r2SCAN+U predicts that LiMoO2 (C2/m, No. 12) has a calculated band gap of 3.54 eV. r2SCAN+rVV10 gives the (130) surface plane of SrHf3S6 (C2/m, No. 12) a vacuum work function of 3.82 eV. DFT (r2SCAN) predicts that Li2HfWN4 (Pc, No. 7) has a highest piezoelectric coupling k² for thickness-longitudinal vibration of 23.3 %, a piezoelectric charge coefficient d33 along the direction of its maximum of 22.4 pC/N, a maximum longitudinal piezoelectric stress coefficient of 3.05 C/m², a largest thin-film transverse piezoelectric coefficient e31,f of 1.57 C/m², a largest g33 over all crystal orientations of 95.4 mV m/N and a maximum energy harvesting figure of merit e31,f²/ε of 15.1 GPa. r2SCAN+U predicts that Mg3MnO4 (R-3m, No. 166) (temperature: 300) (remark: without scattering by spins) has a largest eigenvalue of κ_lat (r2SCAN+U, phonon BTE, T = 300 K) of 18.58 W/(m·K), a directionally averaged isotopically pure lattice thermal conductivity κ_lat at 300 K from the Boltzmann transport equation with r²SCAN+U of 17.09 W/(m·K), a κph,a (300 K, r2SCAN+U BTE) of 18.58 W/(m·K), a lattice thermal conductivity along the b axis at 300 K (BTE, r2SCAN+U) of 18.58 W/(m·K) and a phonon thermal conductivity in the c direction at 300 K from the BTE with r2SCAN+U force constants of 12.01 W/(m·K). DFT (r2SCAN) gives TlScS2 (P63/mmc, No. 194) a density of 5.61 g/cm^3, a decomposition energy (negative if stable) of -20 meV/atom and a cohesive energy of the solid of 4.60 eV atom⁻¹. DFT (r2SCAN) gives the (110) surface plane of MgCo2O4 (magnesium cobaltite) (P4122, No. 91) a surface energy of 1.49 J/m². r2SCAN+U gives HgNiMn2O6 (C2/m) (remark: the magnetic order is undecided) a total magnetic moment per atom of 0.40 μB/atom. DFT (r2SCAN) predicts that Y5Ga2Pb13 (Pm) has a compression modulus of 54 GPa.